tetragonal Ti2VMo5 (space group I4/mmm, #139), neutral antisite molybdenum on the vanadium sublattice, 32-atom supercell | DFT-r2SCAN | average outward relaxation of the first-neighbor shell around the defect 0.010 Å | largest displacement of a host atom 0.022 Å